Computed values

Task: estimate the r2SCAN with HSE06 band edges result for carbon incorporated on the nitrogen sublattice (C_N) in monoclinic N6Sr5Ti2 (space group C2/c, No. 15) (at (0.21, 0.1, 0.43), Wyckoff 8f, defect E_form minimized over allowed chemical potentials).
Answer: formation energy with Fermi level in mid gap 2.51 eV